First-principles data

CsAlS₂ [C2/c] by DFT (r2SCAN) -> total magnetic moment per atom 0.00 Bohr magnetons per atom